Calculated properties

[r2SCAN with HSE06 band edges] Zn4SeS3 (P-43m), iodine substituting for sulfur, chemically ordered alloy, growth conditions giving the lowest formation energy, Δμ(I) = -1.06 eV, Δμ(S) = -1.97 eV with respect to elemental I and S (remark: not converged with the cell's size; not checked against measurements): formation energy with Fermi level at valence band top (charge +1) = -1.15 eV, formation energy with Fermi level at valence band top (charge -1) = 5.57 eV, formation energy with Fermi level in mid gap = 0.37 eV
[r2SCAN+rVV10 with HSE06 band edges] GaAlSb2 (P-4m2), molybdenum interstitial, ordered alloy, at the chemical-potential limit that minimizes the defect formation energy, μ_Mo = -0.18 eV referenced to the element (remark: a lower state may be missing; not checked against measurements): formation energy with Fermi level at valence band top (charge +2) = 2.55 eV, formation energy with Fermi level at valence band top (charge +1) = 2.65 eV, formation energy with Fermi level at valence band top (charge 0) = 3.13 eV, formation energy with Fermi level at valence band top (charge -1) = 4.64 eV, formation energy with Fermi level in mid gap = 3.13 eV
[r2SCAN with HSE06 band edges] luzonite Ga3AlAs4 (P-43m), Co on Ga's site, an ordered alloy, in the growth that favours it most, with chemical potentials relative to the elements of -0.17 eV for Co and -0.56 eV for Ga (remark: the defect may not keep this charge in a larger cell; not checked against measurements): formation energy with Fermi level at valence band top (charge +1) = 2.07 eV
[hybrid DFT (HSE06)] hexagonal La2O3, iridium substituting for lanthanum, using elemental reference phases for the atomic chemical potentials (remark: a hybrid suits this metal reservoir poorly; not checked against measurements): formation energy with Fermi level at valence band top (charge -1) = 11.10 eV, formation energy with Fermi level at valence band top (charge -2) = 14.25 eV, formation energy with Fermi level at valence band top (charge -4) = 22.42 eV
[hybrid DFT (HSE06)] HfZrO4 (P-1), interstitial Co, an ordered alloy, with the pure elements as reservoirs (remark: a lower state may be missing; a hybrid suits this metal reservoir poorly; not checked against measurements): formation energy with Fermi level at valence band top (charge -1) = 8.28 eV
[hybrid DFT (HSE06)] wurtzite BeO (P63mc), W on Be's site, with the pure elements as reservoirs (remark: a hybrid suits this metal reservoir poorly; not checked against measurements): formation energy with Fermi level at valence band top (charge 0) = 11.22 eV, formation energy with Fermi level at valence band top (charge -1) = 18.34 eV, formation energy with Fermi level at valence band top (charge -2) = 26.06 eV, formation energy with Fermi level at valence band top (charge -3) = 34.41 eV, formation energy with Fermi level at valence band top (charge -4) = 43.07 eV
[hybrid DFT (HSE06)] tetragonal perovskite BaTiO3, sodium substituting for titanium, using elemental reference phases for the atomic chemical potentials (remark: the perfect host is probably unstable at 0 K; a hybrid suits this metal reservoir poorly; not checked against measurements): formation energy with Fermi level at valence band top (charge +1) = 9.16 eV